First-principles data

a (001)-oriented YbNi2Ge2 surface [I4/mmm] (terminated by half a plane of Yb, with Ge beneath) was studied in DFT (r2SCAN), where its specific surface energy equals 1.42 J m-2.
a (100)-oriented KNH2SO3 surface [Pbcm] (O-terminated, with S beneath) was studied in DFT (r2SCAN), where its specific surface energy equals 0.37 J m-2.
Within r²SCAN+rVV10, the (010) surface of CsErSiS4 [P212121] (ending in half a plane of S over S) is found to have a specific surface energy of 0.36 J m-2.
Within DFT (r2SCAN), the (201) surface of Mg4ZnO5 [C2/m] (ending in half a plane of Zn over O) is found to have a specific surface energy of 1.44 J m-2.
Within r²SCAN+U, a (11-1)-oriented ZnGa2VO6 surface [C2/c] (ZnO-terminated, with Ga beneath) is found to have a specific surface energy of 0.98 J m-2.
Within DFT (r2SCAN), a (10-10)-oriented Yb2Pb surface [P63/mmc] (terminated by half a plane of Yb, with YbPb beneath) is found to have a specific surface energy of 0.88 J m-2.
a (001)-oriented perovskite GdScO3 surface (terminated by 2 O, with O beneath) was studied in DFT (r2SCAN), where its specific surface energy equals 1.52 J m-2.
Within DFT (r2SCAN), a (100)-oriented Te2O5 surface [P21] (O-terminated, with O beneath) is found to have a specific surface energy of 0.74 J m-2.
Within DFT (r2SCAN), a (10-1)-oriented GaRuO4 surface [P21/c] (terminated by 2 O, with GaRu beneath) is found to have a specific surface energy of 1.24 J m-2.
Within DFT (r2SCAN), a (010)-oriented CaV2O6·4H2O surface [P-1] (H-terminated, with O (out of OH), H (out of OH), H and O beneath) is found to have a specific surface energy of 0.32 J m-2.
Within r²SCAN+rVV10, the (0001) surface of 2H-MoS2 [P63/mmc] (ending in S over Mo) is found to have a specific surface energy of 0.18 J m-2.
a (100)-oriented La4B2CI5 surface [C2/m] (terminated by 2 I, with LaI2 beneath) was studied in r²SCAN+rVV10, where its specific surface energy equals 0.19 J m-2.
Within DFT (r2SCAN), a (100)-oriented Sc6CN2 surface [C2/m] (ScN-terminated, with Sc beneath) is found to have a specific surface energy of 1.28 J m-2.
a (116)-oriented CuIn2PSe2 surface [I-4m2] (Se-terminated, with CuIn2P beneath) was studied in r²SCAN+rVV10, where its specific surface energy equals 0.65 J m-2.
Within DFT (r2SCAN), a (010)-oriented Sr3Zn3Al surface [C2/m] (Sr3Zn3Al-terminated, with Sr3Zn3Al beneath) is found to have a specific surface energy of 0.68 J m-2.
The (001) surface of SrGeO3 [P-1] (ending in 2 Sr over half a plane of O and O) was studied in DFT (r2SCAN), where its specific surface energy equals 0.88 J m-2.
a (10-10)-oriented Sc2(HPO3)3 surface [P63/m] (H-terminated, with P beneath) was studied in DFT (r2SCAN), where its specific surface energy equals 0.52 J m-2.
Within r²SCAN+rVV10, the (101) surface of LaYSe3 [Pnma] (ending in La (out of LaSe2) over 2 Se (out of LaSe2) and Se) is found to have a specific surface energy of 0.67 J m-2.
Within r²SCAN+rVV10, a (010)-oriented Ba2GdCl7 surface [P21/c] (Cl-terminated, with Ba beneath) is found to have a specific surface energy of 0.48 J m-2.
a (100)-oriented YNi4As2 surface [P42/mnm] (terminated by half a plane of Y, with Ni beneath) was studied in DFT (r2SCAN), where its specific surface energy equals 1.70 J m-2.
Within DFT (r2SCAN), a (110)-oriented Dy2Pd2In surface [P4/mbm] (terminated by half a plane of In, with Dy beneath) is found to have a specific surface energy of 1.39 J m-2.
Within DFT (r2SCAN), a (010)-oriented Pd3Sn4 surface [C2/m] (Pd3Sn4-terminated, with Pd3Sn4 beneath) is found to have a specific surface energy of 0.97 J m-2.
a (100)-oriented VIrGe surface [F-43m] (terminated by half a plane of Ir, with VGe beneath) was studied in DFT (r2SCAN), where its specific surface energy equals 2.72 J m-2.
The (100) surface of kyawthuite (BiSbO4) [C2/c] (ending in half a plane of Bi over O) was studied in DFT (r2SCAN), where its specific surface energy equals 0.75 J m-2.